DFT results

- Co(CO)3(NO) on an otherwise clean Cu(111) surface, intact molecule, surface coverage 1.14 nm^-2: r²SCAN+rVV10 shortest bond from adsorbate Co to surface Cu 2.48 Å, shortest bond from adsorbate C to surface Cu 2.15 Å, shortest bond from adsorbate O to surface Cu 2.03 Å, shortest bond from adsorbate N to surface Cu 1.96 Å, largest change in Co-N bond length on adsorption 0.277 Å, largest change in N-O bond length on adsorption 0.137 Å